First-principles data

[HSE06 hybrid DFT] substitutional Ti on an Ga site with added H near the amorphous Al2O3/amorphous InGa3Zn2O8 interface, d_int = 2.2 Å (in a-InGa3Zn2O8, from interface #1) (remark: one site in one model; shallow levels aren't counted): most stable charge state over the full EF range of the a-InGa3Zn2O8 bandgap = 2 e